AsBaCdF (#129), [001] axis strained uniaxially by -1.5% | GW (G0W0 from HSE06) | computed minimum vertical band gap: 1.872 eV
Se<sub>3</sub>Sr<sub>2</sub> (#2) | r²SCAN | m<sub>e</sub>*: 0.33 m0